Computed values

AgBr2 (space group C2/m, no. 12) by r2SCAN+rVV10 => plasma frequency 3.31 eV, rms Fermi velocity 4.10 ×10⁵ m/s, resistivity times mean free path 20.0 ×10⁻¹⁶ Ω m², lowest plasma frequency 0.40 eV, highest plasma frequency 4.95 eV, resistivity times mean free path along best axis 9.78 ×10⁻¹⁶ Ω m²
Fe3B7O13Cl (space group R3c) by r2SCAN+U => mean Bader basin volume (Fe) 11.2 Å³, mean Bader basin volume (B) 1.2 Å³, mean Bader basin volume (O) 12.1 Å³, mean Bader basin volume (Cl) 27.6 Å³